HSE06 hybrid DFT gives sodium hexafluorohafnate in P6̄2m, hexagonal a calculated band gap of 9.78 eV.
HSE06 hybrid DFT gives NiRb₂P₂ in Cmcm, orthorhombic a calculated band gap of 1.91 eV.